{"compound": "Eu3HgO", "space_group": "Pm-3m", "method": "r2SCAN+rVV10", "number of electrons in occupied 2p states per O atom": 4.8, "band center ε_2p − E_F of occupied O states [eV]": -4.84}
{"compound": "C17H15ClN2O5", "space_group": "P-1", "method": "r2SCAN+rVV10", "number of electrons in occupied 2p states per C atom": 2.7, "C 2p-band center vs. VBM (occupied states) [eV]": -5.36, "number of electrons in occupied 1s states per H atom": 0.7, "H 1s-band center vs. VBM (occupied states) [eV]": -5.71, "number of electrons in occupied 2p states per O atom": 4.3, "O 2p-band center vs. VBM (occupied states) [eV]": -4.73}
{"compound": "RbSi3BO8", "space_group": "C2", "method": "DFT (r2SCAN)", "number of electrons in occupied 4p states per Rb atom": 6.0, "Rb 4p-band center vs. VBM (occupied states) [eV]": -8.24, "number of electrons in occupied 3p states per Si atom": 0.9, "Si 3p-band center vs. VBM (occupied states) [eV]": -5.03, "number of electrons in occupied 2p states per B atom": 1.1, "B 2p-band center vs. VBM (occupied states) [eV]": -5.55}
{"compound": "RbCoHfS3", "space_group": "P21/m", "method": "DFT (r2SCAN)", "number of electrons in occupied 4p states per Rb atom": 6.0, "Rb 4p-band center vs. VBM (occupied states) [eV]": -11.78, "number of electrons in occupied 3d states per Co atom": 7.7, "Co 3d-band center vs. VBM (occupied states) [eV]": -2.20, "number of electrons in occupied 5d states per Hf atom": 2.7, "number of electrons in occupied 3p states per S atom": 4.8}
{"compound": "Ca2Mg3Au2Al", "space_group": "Cm", "method": "DFT (r2SCAN)", "number of electrons in occupied 5d states per Au atom": 9.8, "band center ε_5d − E_F of occupied Au states [eV]": -5.24, "number of electrons in occupied 3p states per Al atom": 3.2, "band center ε_3p − E_F of occupied Al states [eV]": -2.38}
{"compound": "CrFe3Rh12", "space_group": "P4/mmm", "method": "DFT (r2SCAN)", "number of electrons in occupied 3d states per Cr atom": 4.9, "band center ε_3d − E_F of occupied Cr states [eV]": -2.34, "number of electrons in occupied 3d states per Fe atom": 6.4, "band center ε_3d − E_F of occupied Fe states [eV]": -3.55, "number of electrons in occupied 4d states per Rh atom": 8.2, "band center ε_4d − E_F of occupied Rh states [eV]": -2.88}
{"compound": "braggite (PdPt3S4)", "method": "DFT (r2SCAN)", "number of electrons in occupied 4d states per Pd atom": 8.9, "Pd 4d-band center vs. VBM (occupied states) [eV]": -2.73, "number of electrons in occupied 5d states per Pt atom": 8.7, "Pt 5d-band center vs. VBM (occupied states) [eV]": -2.95, "number of electrons in occupied 3p states per S atom": 4.4, "S 3p-band center vs. VBM (occupied states) [eV]": -4.65}
{"compound": "PdCu6Au12", "space_group": "R-3", "method": "DFT (r2SCAN)", "number of electrons in occupied 4d states per Pd atom": 9.5, "band center ε_4d − E_F of occupied Pd states [eV]": -2.33, "number of electrons in occupied 3d states per Cu atom": 9.8, "band center ε_3d − E_F of occupied Cu states [eV]": -2.41, "number of electrons in occupied 5d states per Au atom": 9.7, "band center ε_5d − E_F of occupied Au states [eV]": -4.60}
{"compound": "CaPdP", "space_group": "P-6m2", "method": "DFT (r2SCAN)", "number of electrons in occupied 4d states per Pd atom": 9.4, "band center ε_4d − E_F of occupied Pd states [eV]": -3.34, "number of electrons in occupied 3p states per P atom": 4.3, "band center ε_3p − E_F of occupied P states [eV]": -2.92}
{"compound": "KYHgCl6", "space_group": "P-31c", "method": "r2SCAN+rVV10", "number of electrons in occupied 3p states per K atom": 6.0, "K 3p-band center vs. VBM (occupied states) [eV]": -11.14, "number of electrons in occupied 4d states per Y atom": 1.6, "number of electrons in occupied 5d states per Hg atom": 10, "Hg 5d-band center vs. VBM (occupied states) [eV]": -4.86, "number of electrons in occupied 3p states per Cl atom": 5.5}
{"compound": "Ag2Au8Si", "space_group": "Imm2", "method": "DFT (r2SCAN)", "number of electrons in occupied 4d states per Ag atom": 9.9, "band center ε_4d − E_F of occupied Ag states [eV]": -4.43, "number of electrons in occupied 5d states per Au atom": 9.7, "band center ε_5d − E_F of occupied Au states [eV]": -4.50, "number of electrons in occupied 3p states per Si atom": 3.1, "band center ε_3p − E_F of occupied Si states [eV]": -4.76}
{"compound": "C18H14Cl2N2Pt", "space_group": "C2/c", "method": "r2SCAN+rVV10", "number of electrons in occupied 2p states per N atom": 3.5, "N 2p-band center vs. VBM (occupied states) [eV]": -6.01, "number of electrons in occupied 1s states per H atom": 0.7, "H 1s-band center vs. VBM (occupied states) [eV]": -6.30, "number of electrons in occupied 5d states per Pt atom": 8.5, "Pt 5d-band center vs. VBM (occupied states) [eV]": -1.71}
{"compound": "Hf2Ni2GaSb", "space_group": "I-42d", "method": "DFT (r2SCAN)", "number of electrons in occupied 5d states per Hf atom": 3.1, "Hf 5d-band center vs. VBM (occupied states) [eV]": -2.23, "number of electrons in occupied 3d states per Ni atom": 8.8, "Ni 3d-band center vs. VBM (occupied states) [eV]": -2.19, "number of electrons in occupied 4s states per Ga atom": 1.2, "Ga 4s-band center vs. VBM (occupied states) [eV]": -6.46}
{"compound": "K2Pb2TeSe2", "space_group": "C2/m", "method": "r2SCAN+rVV10", "number of electrons in occupied 3p states per K atom": 6.0, "K 3p-band center vs. VBM (occupied states) [eV]": -14.13, "number of electrons in occupied 6s states per Pb atom": 1.9, "Pb 6s-band center vs. VBM (occupied states) [eV]": -7.68, "number of electrons in occupied 6p states per Pb atom": 1.7, "number of electrons in occupied 5s states per Te atom": 1.8}
{"compound": "VRhZn", "space_group": "P4/nmm", "method": "DFT (r2SCAN)", "number of electrons in occupied 3d states per V atom": 3.9, "band center ε_3d − E_F of occupied V states [eV]": -2.48, "number of electrons in occupied 4d states per Rh atom": 8.4, "band center ε_4d − E_F of occupied Rh states [eV]": -3.58, "number of electrons in occupied 3d states per Zn atom": 10, "band center ε_3d − E_F of occupied Zn states [eV]": -7.92}
{"compound": "ScZrPd2Zn2", "space_group": "P-3m1", "method": "DFT (r2SCAN)", "number of electrons in occupied 3d states per Zn atom": 9.9, "band center ε_3d − E_F of occupied Zn states [eV]": -7.26}